Within DFT-PBE, hexagonal CsIrSe2 (space group P63/mmc, No. 194) is found to have a calculated direct gap Eg^dir of 1.09 eV. Within r²SCANh, α-MgH2 (space group P42/mnm) is found to have a calculated direct gap Eg^dir of 5.94 eV, a calculated density of 1.46 g/cc and an energy relative to competing phases of -274 meV atom⁻¹. When it is measured, the density is 1.45 g/cm³. orthorhombic InSnI3 (space group Cmcm, No. 63) was studied in DFT-HSE06, where its calculated direct gap Eg^dir equals 2.29 eV. Within DFT-r2SCAN, orthorhombic sodium aurate (space group Cmcm, No. 63) is found to have a calculated direct gap Eg^dir of 1.98 eV. Within DFT-PBE, tetragonal barium diiodide (space group P42/mnm, No. 136) is found to have a calculated direct gap Eg^dir of 3.86 eV. Within HSEsol, monoclinic ordered Ba0.5Sr0.5HgO2 (space group P2/m, No. 10) is found to have a calculated direct gap Eg^dir of 3.65 eV, a calculated density of 6.72 g/cc and an energy relative to competing phases of 10 meV atom⁻¹. monoclinic MgSn2F6 (space group P21/c, No. 14) was studied in DFT-HSE06, where its calculated direct gap Eg^dir equals 5.06 eV. Within DFT-HSE06, cubic Sr3GeO5 (space group P-43m, No. 215) is found to have a calculated direct gap Eg^dir of 3.86 eV, a calculated density of 4.63 g/cc and an energy relative to competing phases of 62 meV atom⁻¹. Within DFT-PBE, Cs3Cu3As2 (space group R-3m) is found to have a calculated direct gap Eg^dir of 1.31 eV. Within DFT-PBE, Ba3As2 (space group P-3m1) is found to have a calculated direct gap Eg^dir of 0.56 eV. Within DFT-HSE06, trigonal HfP2S2 (space group P-3m1, No. 164) is found to have a calculated direct gap Eg^dir of 1.55 eV. BiBO3 (space group R-3c) was studied in DFT-HSE06, where its calculated direct gap Eg^dir equals 4.35 eV. orthorhombic Tl2MgCl4 (space group Pbam, No. 55) was studied in DFT-HSE06, where its calculated direct gap Eg^dir equals 3.77 eV. Within DFT-HSE06, orthorhombic Mg2NbN3 (space group Cmc21, No. 36) is found to have a calculated direct gap Eg^dir of 4.06 eV, a calculated density of 3.88 g/cc and an energy relative to competing phases of 44 meV atom⁻¹. Within DFT-HSE06, vacancy-ordered double perovskite cesium hexabromohafnate is found to have a calculated direct gap Eg^dir of 4.39 eV. Within DFT-HSE06, KBaNbO4 (space group C2/m) is found to have a calculated direct gap Eg^dir of 5.80 eV.